Computed values

With HSE, we obtain for CsKNaP [P-3m1, #164] (remark: without LO-TO splitting) a highest-frequency Γ mode without LO–TO splitting of 184 cm-1.
Calculations on Mo3Al2Cu3 [P-4m2] with PET-OMat-S (machine-learned potential) (remark: doubtful: the cell is unstable against strain in DFT) yield a single-crystal elastic constant C11 of 154.0 GPa, a single-crystal elastic constant C12 of 186.8 GPa, a single-crystal elastic constant C13 of 157.5 GPa, a single-crystal elastic constant C33 of 179.2 GPa and a single-crystal elastic constant C44 of 43.34 GPa.
Calculations on Pt3Pd [Cmmm, #65] with LDA yield a DOS within ~0.2 eV of EF of 1.784 states/eV per atom and a Fermi-surface average of vF of 3.388 10⁵ m/s.
Calculations on Al5P2AsSb2 [R3m] with HSE yield a formation energy from the elements of -0.46 eV per atom.